Simulation summary

## HfNbSe3Te [P3m1, #156]
HSE06 results
calculated energy band gap: 0.00 eV

## La2W4SiGe3C2 [I4mm], -1.6% uniaxial strain along [110]
revTPSS results
average DOS within approximately ±0.4 eV of the Fermi level: 0.454 states/eV per atom